Computed values

With transition-state theory on r²SCAN+rVV10 (no better than guessing on published processes), we obtain for the initial uptake of bis(ethylcyclopentadienyl)ruthenium after the inhibitor (dimethylamino)trimethylsilane (100 Pa; a layer with a one-molecule gap in each cell wherever it stays) on clean Ru(0001) vs. amorphous InGaZnO₄ with 6.9 OH/nm² (gas-phase precursor at a pressure of 10 Pa) (remark: this method missed its lab check on sticking probabilities; first steps on ideal surfaces, not a film's selectivity; one patch of a glass that a learned potential made; the slab has a lower form; this approach missed its lab check on selectivity; uptake on InGaZnO4 may be too low; uptake on Ru(0001) may be too high) a log10 of the ratio of the uptake rate on Ru(0001) to that on InGaZnO₄ at 150 °C of 46.1, a log10 of the ratio of the uptake rate on Ru(0001) to that on InGaZnO₄ at 250 °C of 38.4 and a log10 of the ratio of the uptake rate on Ru(0001) to that on InGaZnO₄ at 350 °C of 33.1.